r2SCAN+D3(BJ) predicts that NbSn₄S₈Se₂ in P3̄m1 has a lattice parameter along the a axis of 3.639 Å and a lattice parameter c of 29.93 Å.

PET-MAD-S 1.6+D3(BJ) (machine-learned potential) gives CdAt₂ in R3̄m a formation energy from the elements of -0.70 eV per atom.

mBEEF predicts that Ti₂VSn in P4/mmm has a density of states N(E) averaged over approximately EF ± 0.2 eV of 0.727 states/eV per atom and an average Fermi velocity of 3.249 10⁵ m/s.

PET-OMAD-S (machine-learned potential) predicts that In5N2As2Sb in R3m has a bulk modulus of 64 GPa.

hybrid DFT (HSE06) gives a Ptᵢ⁰ center in Sc₆PtSn₂ in P31m (27-atom cell, from the pure elements) (remark: doubtful: it includes the strain energy of another functional's geometry) an E_f of -0.94 eV.

r2SCAN+rVV10 gives a Ga_Cr⁰ center in TaCrGaC in P6̄m2 (32-atom cell, from the pure elements) (remark: doubtful: it includes the strain energy of another functional's geometry) an E_f of 1.95 eV.

DFT (PBEsol) predicts that Hf₄Ti₄Ni₃Pd in Pm has a formation energy from the elements of -0.35 eV per atom.

DFT (PBEsol) predicts that Ca₂Ir₄ZnGe₃ in P4̄m2 has a density of states N(E) averaged over approximately EF ± 0.4 eV of 0.376 states/eV per atom.

DFT-LDA gives the (101̄0) surface plane of Pb₃SnS₄ in R3̄m (4.8 Å film) (remark: doubtful: it includes the strain energy of another functional's geometry) a surface energy σ of 0.42 J m⁻².

rMS-RPBEl gives a V_Sr⁰ center in Sr₂MgIr₃Sb₄ in P4̄m2 (30-atom cell, from the pure elements) (remark: doubtful: it includes the strain energy of another functional's geometry) an E_f of 3.57 eV.

MVS gives a V_O⁰ center (6-fold site) in Na₂NiO₂ in Cmc2₁ (30-atom cell) a theoretical widest gap in the density of states around EF of 0.644 eV and a theoretical gap between the highest occupied and lowest unoccupied levels of 0.644 eV.

rVV10 predicts that a sheet of GaBNP in C2/m (2 layers) has an ionization energy of 5.51 eV.